According to PBEsol on HSE06 geometries, the (H_i–N_As) defect complex in cubic gallium monoarsenide (charge 0, spin 1/2, about C3v symmetry, nucleus: As with 4 Ga at 2.45 to 2.46 Å, 10.3 Å from the atom with the most spin, mean of 3 alike) has an eQV_zz/h at the ⁷⁵As nucleus of 2.06 MHz and a net unpaired spin inside the atomic Voronoi polyhedron of 0.003 electrons.